First-principles data

vdW-DF-C09 gives NiZr₂Ge (space group P2₁/m) (remark: doubtful: it includes the strain energy of another functional's geometry) a formation energy per atom of -0.68 eV/atom.
hybrid DFT (HSE06) predicts that hafnium(IV) selenide (space group P2₁/c) (remark: doubtful: it includes the strain energy of another functional's geometry) has a formation energy per atom of -1.38 eV/atom.
DFT (PBEsol) predicts that GaCu₂Ag (space group P4/mmm) has a formation energy per atom of -0.03 eV/atom.
DFT (PBEsol) predicts that Sb2Te2SeS (space group P-1) has a formation energy per atom of -0.12 eV/atom.
DFT (PBEsol) predicts that SnLa₄S₃ (space group I4/mmm) has a formation energy per atom of -1.82 eV/atom.
hybrid DFT (HSE06) gives CoPt (space group Pmma) a formation energy per atom of -0.46 eV/atom. Experiment gives CoPt (P4/mmm) a formation enthalpy of -26.8 kJ/mol (ordered).
r²SCAN+D4 gives ordered K₃AgI₀.₅Br₁.₅ (space group C2) a formation energy per atom of -1.26 eV/atom.
DFT (r2SCAN) predicts that ordered Hg₀.₂Zn₀.₈S₀.₈Te₀.₂ (space group R3m) has a formation energy per atom of -0.70 eV/atom.
r²SCAN-L gives HfScN (space group P3m1) a formation energy per atom of -1.33 eV/atom.
vdW-DF3-opt2 gives ordered Mg₀.₄Hg₀.₂Zn₀.₄Te (space group R3m) (remark: doubtful: it includes the strain energy of another functional's geometry) a formation energy per atom of -0.50 eV/atom.
SCAN gives AlGaInBP₄ (space group I-4) a formation energy per atom of -0.36 eV/atom.
BEEF-vdW predicts that ordered Mg₀.₄Zn₀.₆Se₀.₂Te₀.₈ (space group R3m) (remark: doubtful: it includes the strain energy of another functional's geometry) has a formation energy per atom of -0.70 eV/atom.
DFT (PBEsol) gives GaPtYSr (space group Amm2) a formation energy per atom of -0.72 eV/atom.
DFT (LDA) predicts that HgNaCsF₆ (space group P3m1) (remark: doubtful: it includes the strain energy of another functional's geometry) has a formation energy per atom of -1.87 eV/atom.
DFT (PBEsol) predicts that ordered Ge₀.₃₇₅Sn₀.₆₂₅ (space group P-43m) has a formation energy per atom of 0.04 eV/atom.
MS-PBEl gives AgZr3 (space group P-6m2) a formation energy per atom of 0.05 eV/atom.
r²SCAN-L gives AlHf₂N MAX phase (space group P6₃/mmc) a formation energy per atom of -1.15 eV/atom.
WC gives Co4HfZrGe4 (space group Cmmm) (remark: doubtful: it includes the strain energy of another functional's geometry) a formation energy per atom of -0.50 eV/atom.
hybrid DFT (HSE06) gives Rh₃Zr₂Mg (space group P4/mmm) (remark: doubtful: it includes the strain energy of another functional's geometry) a formation energy per atom of -0.96 eV/atom.
DFT (r2SCAN) gives Be2Sn2PAs3 (space group C2) a formation energy per atom of -0.27 eV/atom.
DFT (LDA) predicts that In3GaAl2As6 (space group Pmm2) has a formation energy per atom of -0.29 eV/atom.
MS2 predicts that In₂AuSrGe (space group I4mm) (remark: doubtful: it includes the strain energy of another functional's geometry) has a formation energy per atom of -0.50 eV/atom.
RPA@r²SCAN gives Pd₂ZrO₆ (space group P-31m) a formation energy per atom of -1.42 eV/atom.
vdW-DF-cx gives Mn2Co4In3Ga3 (space group I4/mmm) (remark: doubtful: it includes the strain energy of another functional's geometry) a formation energy per atom of 0.06 eV/atom.